{"formula": "initial complex formed between Al(C2H5)2(NH2) and NH3 in the gas phase before protolytic cleavage to Al(C2H5)(NH2)2 and C2H6", "case": "singlet state", "xc": "ωB97M-V//ωB97X-D3(BJ)", "remark": "not checked against measurements", "enthalpy at 298 K relative to the separated reactants [kJ/mol]": -83.4}
{"formula": "gas-phase adduct of MoI4 with Si2H6 preceding the silylation step that forms Mo(SiH3)I3 and SiH3I", "case": "triplet electronic state", "xc": "PW6B95-D3(BJ)//ωB97X-D3(BJ)", "remark": "not checked against measurements", "enthalpy at 298 K relative to the separated reactants [kJ/mol]": -17.0}